Computed values

Crystal & Symmetry & System & Theory & Volume [Å³/atom] \\
\hline
SrCa5O6 & C2/m & - & rigid-ion Morse (force field) & 14.1 \\
B₃N₂P & Imm2, #44 & (100) in-plane biaxial strain of -0.5% & GFN1-xTB (tight binding) & 7.7 \\
K2Li2SrP2 & R-3m & - & r2SCAN & 30.6 \\
Hf-Zr-Pt compound HfZr₃Pt₂ & P4mm, #99 & - & LDA & 18.8 \\
Ga3SbTe2 & P-3m1 & - & r2SCAN & 24.6 \\
Sr-Pt-Zn-Cd compound SrPt₂ZnCd & I-4m2, #119 & - & r2SCAN & 21.2 \\
Al2In2GaN5 & R-3m & - & PBEsol & 10.2 \\
Co2Zn2Si & P-3m1 & - & PBEsol & 12.6 \\